{"compound": "HfPt2Au", "space_group": "P4/mmm", "method": "DFT-LDA", "density of states within about 0.2 eV of the Fermi level [states/eV per atom]": 1.050, "mean Fermi velocity [10⁵ m/s]": 2.160}
{"compound": "Au2PtZn4", "space_group": "R-3m", "method": "DFT (PBEsol)", "elastic constant C33 [GPa]": 201.9, "elastic constant C44 [GPa]": 26.60, "Poisson's ratio (Hill average)": 0.379, "longitudinal speed of sound in a polycrystal [km/s]": 3.727, "transverse speed of sound in a polycrystal [km/s]": 1.647, "elastic Debye temperature [K]": 219.9}
{"compound": "K2CaPbO4", "space_group": "P2/m", "method": "DFT (r2SCAN)", "mean distance from K to its 6 nearest neighbours [Å]": 2.745}
{"compound": "Mo3IrAgAl3", "space_group": "P3m1", "method": "DFT (PBEsol)", "phonon-limited resistivity at 300 K [μΩ cm]": 85}
{"compound": "MnFeIrSn", "space_group": "Pmmm", "method": "MACE-MPA-0 (machine-learned potential)", "shear modulus (Hill average) [GPa]": 61.34, "Young's modulus (Hill average) [GPa]": 163.1, "Poisson's ratio (Hill average)": 0.329, "longitudinal speed of sound in a polycrystal [km/s]": 4.545, "transverse speed of sound in a polycrystal [km/s]": 2.292, "elastic Debye temperature [K]": 310.3}
{"compound": "CdIn2GeSb4", "space_group": "I-42m", "method": "DFT (PBEsol)", "volume [Å³/atom]": 33}
{"compound": "Ag2GaAlO4", "space_group": "I-4", "method": "vdW-DF", "energy of formation [eV/atom]": -1.7}
{"compound": "Cd2Be2SSe3", "space_group": "P3m1", "method": "DFT (PBEsol)", "lowest optical phonon at the zone centre (negative if imaginary) [cm⁻¹]": 27.00}
{"compound": "CdZnGe2Bi4", "space_group": "I-4", "system": "(001) biaxial strain, ε = -3%", "method": "hybrid DFT (HSE06)", "density of states within about 0.2 eV of the Fermi level [states/eV per atom]": 0.041, "energy relative to the unstrained cell [meV/atom]": 10.74, "mean in-plane stress, positive in tension [GPa]": -1.783}
{"compound": "Cs2SCl4IBr", "space_group": "I4mm", "method": "DFT (r2SCAN)", "mean electron mass [m_e]": 0.47}
{"compound": "Be2Zn2TeSe3", "space_group": "Pm", "system": "(100) biaxial strain, ε = -1%", "method": "HSE12", "theoretical smallest direct gap [eV]": 2.646, "energy relative to the unstrained cell [meV/atom]": 1.989, "mean in-plane stress, positive in tension [GPa]": -1.524}
{"compound": "Sr5MgSe6", "space_group": "C2/m", "method": "r2SCAN+D4", "hole mass (harmonic mean over directions) [m_e]": 0.460}